formula  system  functional  remark  log10 of the net rate per site in s⁻¹, ignoring competing reactions (150 °C)  log10 of the net rate per site in s⁻¹, ignoring competing reactions (250 °C)  log10 of the net rate per site in s⁻¹, ignoring competing reactions (350 °C)
amorphous HfO2 with no terminating surface groups  reaction Hf(NMe2)4 → Hf(NMe2)3* + NMe2* (Hf(NMe2)4 = tetrakis(dimethylamido)hafnium) at a full inhibitor layer of aniline (bound by aniline → C6H6N* + H*; 1.7 per nm²), less one molecule per cell,, at a gas pressure of 10 Pa, in a 1.19 nm² simulation cell  transition-state theory on rev-vdW-DF2//r2SCAN+rVV10  not checked against measurements; from a constrained structure, not a true saddle; one patch of a glass that a learned potential made; other bonds change too; the constraint may raise the top; the reference layer relaxed to a lower form; with estimated vibrations  2.4  3.9  4.0